DFT results

| formula | case | functional | remark | shortest bond from adsorbate Cl to surface Hf [Å] |
|---|---|---|---|---|
| atomic Cl adsorbed on fluorinated monoclinic HfO2(-111), with 18.3 F per nm² | coverage 0.76 per nm² | r²SCAN+rVV10 | the surface is metastable, as it has a lower form; a bond of the surface opens | 2.87 |